- the reaction CH3OH* → CH3O* + H* on Ru(0001) precovered with 1.9 chd per nm², 1.59 nm² cell, chd: 1,3-cyclohexadiene: rev-vdW-DF2 (remark: this method missed its lab check on clean surfaces' barriers; any barrier to entering the layer is left out) E$_{a}$,app (from the gas-phase reactant) -0.05 eV
- *N$_{2}$H$_{4}$ → *NH$_{2}$NH + *H on CO*-precovered Mo(321), 9.0 CO* nm⁻², 1.11 nm² cell: rev-vdW-DF2 (remark: this method missed its lab check on clean surfaces' barriers; the layer has a lower arrangement that the search missed; counts from the reactant's rearranged layer; the search may have missed a lower arrangement of the layer; any barrier to entering the layer is left out) E$_{a}$,app (from the gas-phase reactant) -1.15 eV
- the reaction HCOOH* → HCOO* + H* on Rh(111) precovered with 9.9 F per nm², 1.01 nm² cell: RPBE//rev-vdW-DF2 (remark: the barrier may be too high, as the path starts above the reactants' lowest state; any barrier to entering the layer is left out) E$_{a}$,app (from the gas-phase reactant) 1.34 eV
- bond-breaking step N$_{2}$H$_{4}$* → NH$_{2}$NH* + H* on fluorine-precovered iridium (211), 12.8 F nm⁻², 1.09 nm² cell: rev-vdW-DF2 (remark: this method missed its lab check on clean surfaces' barriers; any barrier to entering the layer is left out) E$_{a}$,app (from the gas-phase reactant) -1.91 eV